Computed values

At the CCSD(T)//ωB97X-D3(BJ) level, the gas-phase dissociative electron attachment e⁻ + AlH(NEtMe) → Al(NEtMe) + H⁻ (remark: not checked against measurements) shows a thermochemical threshold at 0 K of 1.03 eV.